Simulation summary

## an O vacancy with added N near the interface of amorphous La2O3 on amorphous SiO2, 1.8 Å into the amorphous La2O3 from interface 1
r²SCAN results
remark: one site in one model; includes a wider rearrangement of the stack; the same calculation in HSE06 missed its lab check
transition level above valence band of amorphous La2O3 (+1/-1): 1.83 eV